Computed values

Compound & Symmetry & System & Method & Result \\
\hline
Sc$_{4}$IrNi$_{2}$Zn & R$\bar{3}$m, no. 166 & -1% axial strain in the [1$\bar{1}$00] direction & DFT (r2SCAN) & unit cell dimension a 4.511 angstrom; lattice parameter c 22.45 angstrom; ρ$_{calc}$ 6.941 g/cm^3; mean nearest-neighbor separation 2.746 angstrom; smallest first-neighbour distance of scandium 2.737 angstrom; longest Sc bond length in the first coordination shell 3.299 angstrom \\
ScRh$_{4}$In$_{3}$ & Pmmm, no. 47 & +3% axial strain in the [010] direction & DFT (r2SCAN) & unit cell dimension a 3.297 angstrom; lattice parameter b 4.559 angstrom; lattice parameter c 8.861 angstrom; ρ$_{calc}$ 9.986 g/cm^3; mean nearest-neighbor separation 2.753 angstrom; smallest first-neighbour distance of rhodium 2.744 angstrom \\